Calculated properties

r²SCAN predicts that Pb2SiGeO6 [Cm] (remark: doubtful: it includes the strain energy of another functional's geometry) has a mixing energy relative to PbGeO3 and PbSiO3 in the Cm structure of 75.75 meV atom⁻¹.